Computed values

With r2SCAN+U, we obtain for Ni3O4 [Cmmm] (at 300 K) a median velocity of phonons carrying heat along the worst-conducting direction of 2.9 km s⁻¹ and a median lifetime of heat-carrying phonons along the direction of lowest thermal conductivity of 23 ps.
With r2SCAN+SOC, we obtain for electrons in Mg2AuAlSe4 [I-42m] a 300 K Seebeck coefficient when doped to 1e+18 carriers per cubic centimeter of -274 μV K⁻¹, a 300 K Seebeck coefficient when doped to 1e+19 carriers per cubic centimeter of -107 μV K⁻¹ and a 300 K Seebeck coefficient when doped to 1e+20 carriers per cubic centimeter of -28 μV K⁻¹.
With r²SCAN, we obtain for monoclinic NiZr2P [P2_1/m, no. 11] a mean vibrational wavenumber of the Zr sublattice of 163 cm^-1, a mean vibrational wavenumber of the Ni sublattice of 184 cm^-1 and a mean vibrational wavenumber of the P sublattice of 297 cm^-1.
Calculations on Ba2BiFeO6 [Fm-3m] with r2SCAN+U and HSE06 yield a static dielectric constant κ of 27.3.